{"formula": "chalcopyrite BeSiAs2", "sg": "I-42d, no. 122", "xc": "DFT (r2SCAN)", "enthalpy of formation [eV per atom]": -0.3}
{"formula": "corundum-type Mg4Ta2O9", "sg": "P-3c1, no. 165", "case": "(10-10) surface, Mg2O2-terminated, with O beneath", "xc": "DFT (r2SCAN)", "position of filled surface states above the valence band edge [eV]": 0.23, "isotropic surface stress f (tensile positive) [N/m]": -0.7}